Computed values

| compound | symmetry | functional | result |
|---|---|---|---|
| C24H16Cl2CuN2O4 | P-1 | r2SCAN+rVV10 | average Bader charge of N -1.31 e; average Bader charge of H 0.10 e; average Bader charge of Cu 1.16 e; average Bader charge of C 0.23 e; average Bader charge of O -1.24 e; average Bader charge of Cl -0.28 e |
| CrFe3Al2 | Cmmm | r²SCAN | average Bader charge of Cr 0.38 e; average Bader charge of Fe -1.12 e; average Bader charge of Al 1.49 e |
| Y3GeO5(OH)3 | P21/m | r²SCAN | average Bader charge of Y 2.28 e; average Bader charge of Ge 2.47 e; average Bader charge of O -1.38 e; average Bader charge of H 0.59 e |
| Sc2IrPd | Fm-3m | r²SCAN | average Bader charge of Sc 1.62 e; average Bader charge of Ir -2.04 e; average Bader charge of Pd -1.19 e |
| Cs2Ag2PaTe4 | C2/m | r2SCAN+rVV10 | average Bader charge of Cs 0.76 e; average Bader charge of Ag 0.10 e; average Bader charge of Pa 1.92 e; average Bader charge of Te -0.91 e |
| Rb4Pa3PuSe8 | R-3m | r2SCAN+rVV10 | average Bader charge of Rb 0.77 e; average Bader charge of Pa 1.92 e; average Bader charge of Pu 1.57 e; average Bader charge of Se -1.30 e |
| IrPt4 | I4/m | r²SCAN | average Bader charge of Ir 0.18 e; average Bader charge of Pt -0.05 e |
| Pb2Mn2CrO9 | P-1 | r2SCAN+U | average Bader charge of Pb 1.55 e; average Bader charge of Mn 1.99 e; average Bader charge of Cr 2.17 e; average Bader charge of O -1.03 e |
| Sr5V3O12Cl | P63/m | r²SCAN | average Bader charge of Sr 1.67 e; average Bader charge of V 2.23 e; average Bader charge of O -1.18 e; average Bader charge of Cl -0.83 e |
| Ra2Ag5AmS6 | C2/m | r²SCAN | average Bader charge of Ag 0.33 e; average Bader charge of Ra 1.52 e; average Bader charge of Am 1.75 e; average Bader charge of S -1.08 e |
| La2Rh2CuGe3 | Amm2 | r²SCAN | average Bader charge of La 1.54 e; average Bader charge of Rh -0.65 e; average Bader charge of Cu -0.49 e; average Bader charge of Ge -0.43 e |
| Ba2Pd2Ga | Immm | r²SCAN | average Bader charge of Ba 1.13 e; average Bader charge of Pd -0.98 e; average Bader charge of Ga -0.29 e |